titanium diselenide, two-dimensional structure
functional: DFT (PBEsol)
IP: 6.2 eV